Computed values

- a bilayer of MoSSe (S-Mo-Se from the bottom) on MoSSe (Se-Mo-S from the bottom) sliding from AbA BcB to AbA CaC stacking, at +2% biaxial strain, sites lettered from the bottom, anions in capitals: optB86b-vdW (remark: not checked against measurements; sensitive to the choice of valence shells) FK-model line energy of a shear stacking boundary 0.904 eV/nm, Frenkel-Kontorova tensile soliton energy 1.457 eV/nm, width of a tensile stacking boundary according to the Frenkel-Kontorova model 5.66 nm
- a bilayer of H-WSTe (Te-W-S from the bottom) on H-WSTe (S-W-Te from the bottom) sliding from AbA BcB to AbA CaC stacking, sites lettered from the bottom, anions in capitals: DFT-LDA (remark: not checked against measurements) FK-model line energy of a shear stacking boundary 0.969 eV/nm, Frenkel-Kontorova tensile soliton energy 1.500 eV/nm, width of a tensile stacking boundary according to the Frenkel-Kontorova model 6.57 nm